Computed values

| Compound | Symmetry | Case | Method | Height above the unrelaxed terrace [Å] | Shortest Ag-Rh distance [Å] |
|---|---|---|---|---|---|
| Rh | Fm-3m | solute Ag on the (111) surface, unreconstructed, with the B step (close-packed, with a triangular microfacet), on the vicinal (332) surface with terraces 12.3 Å wide, one Ag per 8.0 Å of step, with Ag as an adatom on the terrace, in an fcc hollow | DFT (PBEsol) | 2.10 | 2.68 |